{"formula": "hexagonal ordered MnSb0.75As0.25", "sg": "#187", "xc": "revTPSS", "electronic density of states at the Fermi level N(EF) [states/eV per atom]": 0.497, "spin polarization near the Fermi level [%]": -3.63, "largest on-site spin moment [μB]": 3.341}
{"formula": "monoclinic VHf2N3", "sg": "#11", "case": "no spin", "xc": "PBEsol", "unit-cell parameter a [Å]": 5.347, "unit-cell edge length b [Å]": 3.106, "c [Å]": 7.564, "density [g cm⁻³]": 11.89, "mean distance to the closest neighbouring atom [Å]": 2.142}